{"compound": "monoclinic HfO2(-111) hydroxylated to 2.3 OH/nm² at terminal sites and 2.3 OH/nm² at bridging sites", "system": "MoO2Cl2 adsorbed on a full inhibitor layer of aniline (bound by aniline + OH* → C6H6N* + H2O; 4.6 per nm²), less one molecule per cell,, 1.31 nm² surface unit cell", "method": "optB88-vdW//r2SCAN+rVV10", "remark": "not checked against measurements", "adsorption energy for molecular (undissociated) adsorption, negative if favorable [eV]": -1.28}
{"compound": "clean W(110)", "system": "H2O adsorbed on a full inhibitor layer of C6H6 (bound by C6H6 → C6H5* + ½ H2; 2.7 per nm²), 1.48 nm² surface unit cell", "method": "RPBE//r2SCAN+rVV10", "remark": "r2SCAN+rVV10 missed its lab check on layers' densities and losses; includes a rearrangement of the surface", "adsorption energy for molecular (undissociated) adsorption, negative if favorable [eV]": 0.46}
{"compound": "clean TiN(100)", "system": "(ethylcyclopentadienyl)(pyrrolyl)ruthenium adsorbed on a full inhibitor layer of aniline (bound by aniline → C6H6N* + ½ H2; 4.5 per nm²), less one molecule per cell,, 1.78 nm² surface unit cell", "method": "r2SCAN+rVV10", "remark": "not checked against measurements", "adsorption energy for molecular (undissociated) adsorption, negative if favorable [eV]": -0.62}
{"compound": "amorphous SiO2 with 4.1 OH per 100 Å² of surface", "system": "TiI4 adsorbed on a full inhibitor layer of (dimethylamino)trimethylsilane (bound by SiMe3(NMe2) + H* → SiC3H9* + C2H7N; 2.8 per nm²), less one molecule per cell,, 1.45 nm² surface unit cell", "method": "HSE06-D3(BJ)//r2SCAN+rVV10", "remark": "not checked against measurements; one patch of a glass that a learned potential made; the slab has a lower form", "adsorption energy for molecular (undissociated) adsorption, negative if favorable [eV]": -0.82}
{"compound": "clean Ru(0001)", "system": "HfCl4 adsorbed on a full inhibitor layer of butylsilane (bound by SiH3(nBu) → SiC4H10* + H2; 6.3 per nm²), 1.57 nm² surface unit cell", "method": "optB88-vdW//r2SCAN+rVV10", "remark": "not checked against measurements; the reference layer relaxed to a lower form", "adsorption energy for molecular (undissociated) adsorption, negative if favorable [eV]": -0.47}
{"compound": "clean Cu(111)", "system": "tetrakis(dimethylamido)hafnium adsorbed on a full inhibitor layer of octylphosphonic acid (bound by OctPO3H2 → PC8H18O3* + ½ H2; 5.4 per nm²), less one molecule per cell,, 1.48 nm² surface unit cell", "method": "r2SCAN+rVV10", "remark": "not checked against measurements; the reference layer relaxed to a lower form", "adsorption energy for molecular (undissociated) adsorption, negative if favorable [eV]": -0.53}